Simulation summary

gas-phase reaction SeI → Se + I by ωB97M-V//PBE0-D3(BJ) (remark: spin-orbit coupling is treated only roughly) -> bond strength as the dissociation enthalpy at T = 298 K 177.0 kJ/mol, reaction Gibbs free energy at 298 K and 1 bar 149 kJ/mol, reaction Gibbs free energy at 500 K and 1 bar 130 kJ/mol, reaction Gibbs free energy at 700 K and 1 bar 110 kJ/mol
Sn(NMe2)4 adsorbed on hydroxylated monoclinic HfO2(-111), with 2.3 terminal OH, 2.3 bridging OH and 2.3 H2O per nm², intact molecule, surface coverage 0.76 nm^-2 by r2SCAN+rVV10 (remark: not checked against measurements; at best metastable, as a reacted form is lower in r2SCAN+rVV10; a bond of the surface opens) -> adsorbate binding energy Eb (more negative = stronger binding) -1.61 eV
Si(111) with each topmost Si atom capped by a single H, band of the bend of SiH bonded to three Si (8 modes per cell) at the reacting site after the step Si-H* + Hf(NEtMe)4 → Si-Hf(NEtMe)3* + HNEtMe, cell area 1.2 nm² by PBEsol (remark: the product may have lower forms) -> intensity-weighted centroid of the harmonic frequencies 591 1/cm
hcp Co in No. 194, Ru–vacancy pair (Ru_{Co}–V_{Co}), most stable configuration on the diffusion path by RPBE (remark: a rival form or path lies close; this method missed its lab check) -> minimum principal component of the elastic dipole tensor (positive = expansive) 0.0 eV, intermediate principal elastic dipole component (sign convention: positive = expansive) 0.2 eV, highest principal component of the elastic dipole tensor, P_max (positive for expansion of the host) 2.7 eV
Ni4Hf3Ge4 in No. 71, crystal structure from r²SCAN, cell edges a, b, c in order of increasing length by HSE06 -> mean Fermi velocity vF 4.60 ×10⁵ m/s
gaseous Nb(NtBu), name: (tert-butylimido)niobium by binary-encounter-Bethe (BEB) theory on Hartree-Fock orbitals with an ωB97M-V threshold (remark: not checked against measurements; Hartree-Fock's electronic state may differ from DFT's) -> peak value of the total electron ionisation cross-section Q_ion 19.1 Å², electron energy at which the ionization cross section peaks 68 eV
abstraction TS for AlH(CH3)2(g) + NH2(g) → Al(CH3)2(g) + NH3(g), reaction path with 2S+1 = 2 by ωB97X-D3(BJ) -> Al-H distance (breaking bond) 1.81 Å, Mayer bond order (MBO) of the Al–H bond being broken 0.64, forming N–H bond length 1.35 Å, Mayer bond index for the forming N-H bond 0.35
O-site N dopant in amorphous InGaZnO (In/Ga/Zn = 10/1/1), charge -1, as a nitride ion, with N bonded to In at 2.10 Å, In at 2.15 Å, In at 2.16 Å, In at 2.21 Å by r²SCAN (remark: a learned potential made the glass) -> wavenumber of the highest harmonic normal mode of the defect in a frozen host 661 1/cm, Bader charge of that N -1.51 e
gaseous Si(nPr)F2, name: difluoro(propyl)silicon by binary-encounter-Bethe (BEB) theory on Hartree-Fock orbitals with an ωB97M-V threshold (remark: not checked against measurements) -> peak value of the total electron ionisation cross-section Q_ion 12.0 Å², electron energy at which the ionization cross section peaks 84 eV
the gas-phase dissociative electron attachment e⁻ + HfCpH3 → HfCpH2 + H⁻ by CCSD(T)//ωB97X-D3(BJ) (remark: not checked against measurements) -> thermochemical threshold at 0 K 2.64 eV
the gas-phase reaction TiF(OH)3 → TiF(OH)2 + OH by ωB97M-V//PBE0-D3(BJ) (remark: not checked against measurements) -> bond strength as the dissociation enthalpy at T = 298 K 427.2 kJ/mol, reaction Gibbs free energy at 298 K and 1 bar 378 kJ/mol, reaction Gibbs free energy at 500 K and 1 bar 346 kJ/mol, reaction Gibbs free energy at 700 K and 1 bar 315 kJ/mol
oxygen vacancy in Ru(0001)/a-Al2O3/Ru(0001) stack, in a-Al2O3, 3.6 Å from the outermost atomic plane of the electrode at interface 2, coordinated by 3 Al, 10.5×10¹³ cm⁻² by HSE06 (remark: one site in one model; run without spin; unstable Bader basins) -> Bader electron transfer from the defect to the electrode 0.06
isolated neutral Be–Sr atom pair, spin treatment: unrestricted, state: lowest found by scalar-relativistic Hartree-Fock (remark: unlike r2SCAN's) -> number of excess majority-spin electrons at a distance of 0.35 Å 4
Cu substituting for Al at the Σ3 (111)[1-10] symmetric tilt grain boundary in CsCl-type IrAl, one solute atom per 0.62 nm² by r²SCAN (remark: not checked against measurements) -> segregation energy at the most stable site, relative to a substitutional site in bulk IrAl (negative = favorable segregation) 0.76 eV
isolated neutral Ir–Tl atom pair, spin treatment: unrestricted, state: lowest found by scalar-relativistic r2SCAN -> mean-square total spin ⟨S²⟩ at a distance of 0.45 Å 1.86, mean-square total spin ⟨S²⟩ at a distance of 0.5 Å 0.00, mean-square total spin ⟨S²⟩ at a distance of 0.6 Å 0.00, mean-square total spin ⟨S²⟩ at a distance of 0.7 Å 0.00, mean-square total spin ⟨S²⟩ at a distance of 0.8 Å 0.00, mean-square total spin ⟨S²⟩ at a distance of 0.9 Å 0.00
reaction ZrOCl(g) + e⁻ → ZrO⁺(g) + Cl(g) + 2e⁻ by B2GP-PLYP-D3(BJ)//ωB97X-D3(BJ) (remark: not checked against measurements) -> thermochemical threshold at 0 K 11.61 eV
gaseous YCl3(PH3) by PBE0-D3(BJ) -> electric dipole moment 4.00 D, E(HOMO) -8.69 eV, computed HOMO-LUMO separation 7.06 eV, zero-point correction 77.4 kJ/mol, S° at T = 298 K 422 J/(mol K), harmonic wavenumber of the strongest infrared band 372 1/cm
Ir(111) with 3.9 Br per nm² on its terrace, etch step *IrBr2 + *Br → IrBr3(g) (the Ir is an adatom, and takes Br from the terrace), 1.02 nm² cell by transition-state theory on RPBE//r2SCAN+rVV10 (remark: not checked against measurements; a higher saddle may lie on the way; the products lie above the transition state; the saddle may be that of another motion) -> log10 of the rate constant for crossing the barrier (in s⁻¹) at 25 °C 10.3, log10 of the rate constant for crossing the barrier (in s⁻¹) at 250 °C 11.1, log10 of the rate constant for crossing the barrier (in s⁻¹) at 600 °C 11.6
non-crystalline Al2O3 with 7.2 surface OH groups per square nanometer, MoCl5 adsorbed on a full inhibitor layer of pyrrole (bound by pyrrole + OH* → C4H4N* + H2O; 2.7 per nm²), 1.11 nm² supercell by transition-state theory on optB88-vdW//r2SCAN+rVV10 (remark: not checked against measurements; one patch of a glass that a learned potential made; the slab has a lower form; with estimated vibrations) -> Arrhenius activation energy Ea,des for desorption of the intact molecule, T = 400 °C 1.44 eV, log10 of the rate coefficient for molecular desorption in s⁻¹ at 250 °C 5.5, log10 of the rate coefficient for molecular desorption in s⁻¹ at 400 °C 8.6, log10 of the rate coefficient for molecular desorption in s⁻¹ at 550 °C 10.6
Si0.5Ge0.5(100)-(2×1), with one H on each dimer atom, Cl atom (bonded to Zr; one of 4 alike) of intact adsorbed ZrCl4, coverage 0.82 per nm² by r2SCAN ΔSCF on r2SCAN+rVV10 geometries (remark: its lab check passed, but had no case like this; one random arrangement of the alloy) -> EB(Cl 2p3/2) (adsorbate-free surface E_vac = 0, calibrated to one experimental line) 204.20 eV
wurtzite Zn0.67Mg0.33O with 8.33% Be on the cation sublattice, single-domain, fully relaxed Zn28Mg16Be4O48 supercell, one special quasi-random structure by r2SCAN+rVV10 (remark: not checked against measurements) -> 33 component of the piezoelectric stress tensor e 1.48 C/m², 31 component of the piezoelectric stress tensor e -0.64 C/m², 15 component of the piezoelectric stress tensor e -0.45 C/m², effective thin-film piezoelectric coefficient e31,f -1.44 C/m²
H_i in a-In-Ga-Zn-O (In:Ga:Zn = 2:1:3), 162-atom supercell, sample 7 by HSE06 (relaxed in HSE06) (remark: a learned potential made the glass; the activation energy is too high, to judge by measurements) -> macroscopic migration barrier, highest saddle on the easiest long-range path minus deepest-site energy, q = +1 1.21 eV
amorphous In-Ga-Zn oxide (In:Ga:Zn = 1:1:4), O atom (neighbours Ga at 1.82 Å (which has 4 O), Zn at 1.95 Å (4 O), In at 2.16 Å (5 O)), defect-free, quenched sample 3, 1 eV broadening, energy scale calibrated to ZnO's measured peak by LAK with a full core hole on r2SCAN geometries (remark: not checked against measurements; a learned potential made the glass) -> σ_peak (O K-edge absorption, 1st of 4 peaks) 0.79 Mb, oxygen K-edge photoabsorption cross section at peak 2 of 4 1.14 Mb, O K-edge XANES peak cross-section (peak 3 of 4) 0.46 Mb, oxygen K-edge X-ray absorption cross section at peak 4 of 4 0.39 Mb
amorphous mixed oxide of indium, gallium and zinc in the atomic proportions 4:2:3, H atom (neighbours In at 1.78 Å (which has 5 O), In at 2.07 Å (4 O), In at 2.35 Å (6 O); nearest O at 2.50 and 2.58 Å; H at 2.21 Å) at an O vacancy holding two H (charge 0; as two H on metals; the missing O was bonded to 3 In; nearest metals In at 2.0 Å, In at 2.2 Å, In at 2.3 Å, Ga at 3.0 Å and Zn at 3.1 Å) by LAK on r2SCAN geometries (remark: such values missed their lab check, which had only other elements; a learned potential made the glass) -> ²H quadrupole coupling constant C_Q 0.067 MHz, EFG tensor asymmetry 0.24